{"formula": "Ba4HfO6", "sg": "R-3c", "xc": "r²SCAN, of the electrons alone, at long wavelengths", "refractive index": 2.004, "birefringence": 0.051}
{"formula": "Al2SnO5", "sg": "Cmcm", "xc": "r²SCAN, of the electrons alone, at long wavelengths", "refractive index": 1.802, "birefringence": 0.097}
{"formula": "La2HfSe5", "sg": "Pnma", "xc": "r²SCAN, of the electrons alone, at long wavelengths", "refractive index": 3.071, "birefringence": 0.122}
{"formula": "La2ZnO4", "sg": "Pnma, orthorhombic", "xc": "r²SCAN, of the electrons alone, at long wavelengths", "refractive index": 1.969, "birefringence": 0.038}